DFT results

crystal, space group, functional, remark, alloy formation enthalpy from the C2/c parent compounds Zn₂As₂O₇ and Cd₂As₂O₇ [meV/atom]
As₄Cd₃O₁₄Zn, C2, DFT-HSE06, doubtful: the cell and its end members may not have kept one structure, 5.043